Compound	Case	Theory	Remark	Shift of the vacuum level from the unmodified surface (against the potential deep in the slab) [eV]
H-terminated Ge(111) surface, one H atop each top Ge atom, after Br substitution of 0.8 H nm⁻²	1.25 nm² cell	HSE06//r2SCAN+rVV10	r2SCAN+rVV10 missed its lab check on level shifts	0.31
initially bare 4H-SiC(11-20), after adsorbing 29.8 F per nm²	1.07 nm² cell	HSE06//r2SCAN+rVV10	a rebuilt layer, which a real surface needn't reach; r2SCAN+rVV10 missed its lab check on level shifts	1.13
reconstructed hydroxylated tetragonal SrTiO3(001), SrO-terminated, with OH bridging two Sr and lattice OH, after replacing 1.7 OH per nm² by Br	1.21 nm² cell	RPBE//r2SCAN+rVV10	-	1.56
hexagonal La2O3(0001), originally bare, after O-to-F substitution of 7.5 O per nm² at 2 F per replaced O	1.20 nm² cell	rev-vdW-DF2//r2SCAN+rVV10	a rebuilt layer, which a real surface needn't reach	-0.21
diamond(111), with one H on each top C atom, after replacing 18.3 H per nm² by Cl	0.88 nm² cell	rev-vdW-DF2//r2SCAN+rVV10	a rebuilt layer, which a real surface needn't reach; r2SCAN+rVV10 missed its lab check on level shifts	2.66
α-quartz SiO2(10-10) with 7.6 vicinal silanols per nm², after replacing 7.6 OH per nm² by Cl	1.31 nm² cell	HSE06//r2SCAN+rVV10	-	0.27
HF-modified α-Al2O3(1-102) (8.2 molecules/nm² adsorbed on the bare surface)	1.22 nm² cell	HSE06//r2SCAN+rVV10	-	2.64
anatase TiO2(001) with 1.6 HCl per nm² adsorbed on the clean surface	1.28 nm² cell	rev-vdW-DF2//r2SCAN+rVV10	a rebuilt layer, which a real surface needn't reach; the starting surface has a lower form	0.86